Calculated properties

a-InGaZnO (In:Ga:Zn = 3:1:1), O atom (neighbours Ga at 1.80 Å (which has 4 O), Ga at 1.82 Å (3 O); 3.84 Å from the defect) at an O vacancy holding one H (charge -1; as H on metal; the missing O was bonded to 2 In, 1 Ga and 1 Zn; nearest metals Zn at 2.0 Å, Ga at 2.1 Å, In at 2.3 Å, In at 2.5 Å and In at 3.2 Å) by HSE06 on r2SCAN geometries (remark: such values missed their lab check; a learned potential made the glass; it may ionize in a larger cell; metals trap two of the electrons, and in HSE06 such forms are almost never as stable as charge +1) => electric quadrupole coupling constant C_Q of the O-17 nucleus 4.61 MHz, asymmetry parameter of the nuclear quadrupole interaction 0.79
a-GaZnO (Ga:Zn = 1:1), Ga atom (bonded to 4 O; 3.68 Å from the defect) at interstitial H (charge -1; as H on metal; nearest metals Zn at 1.7 Å, Zn at 1.7 Å, Zn at 2.8 Å, Zn at 3.1 Å and Ga at 3.2 Å) by DFT (r2SCAN) (remark: such values missed their lab check; a learned potential made the glass; usually not the lowest form at this charge) => C_Q(⁷¹Ga) 16.5 MHz, asymmetry parameter of the nuclear quadrupole interaction 0.73